r2SCAN on r2SCAN+rVV10 geometries run on Ru(0001) surface with a monolayer of hydrogen adsorbed at fcc hollow sites, surface Ru atom (bonded to 3 H and 9 Ru, and to C of the adsorbate; 0.2 Å above the adsorbate-free surface's top heavy atom) beside intact adsorbed CH3, θ = 0.99 nm⁻² (remark: at best metastable, as a reacted form is lower) finished: net Bader charge of the ruthenium atom in the ground state = 0.28 e, net Bader charge of the core-ionized ruthenium atom, core-hole charge included = -0.06 e
r2SCAN on r2SCAN+rVV10 geometries run on clean Cu2O(111), Ru atom (bonded to 10 C) of intact adsorbed Ru(EtCp)2, θ = 0.81 nm⁻² (remark: another termination may be more stable; the surface is metastable, as it has a lower form) finished: net Bader charge of the ruthenium atom in the ground state = 0.60 e